Computed values

lanthanum palladium phosphide LaPdP in P6₃/mmc
functional: AM05
E_f: -1.33 eV/atom

ordered Sc₀.₂₅In₀.₂₅Al₀.₅N in P4̄m2, 15 GPa
functional: r2SCAN
remark: without LO-TO splitting
highest-frequency Γ mode without LO–TO splitting: 818 cm⁻¹

titanium tantalum gallium carbide TiTaGaC in P3̄m1, +1.5% isotropic strain within the (0001) plane
functional: MACE-MPA-0 (machine-learned potential)
V/N: 14.4 A^3/atom

Ru-Pt compound RuPt₅ in Cmmm
functional: r2SCAN
electronic density of states near the Fermi level (within about 0.2 eV): 1.470 states/eV per atom